We ran r2SCAN+rVV10 on tBuCOOH adsorbed on amorphous Al2O3 with 7.2 OH per nm² (coverage 0.90 per nm², intact) (remark: not checked against measurements; one small patch, and a learned potential made the glass; the surface is metastable, as it has a lower form) and found that its E_ads (negative for stable adsorption) is -1.56 eV.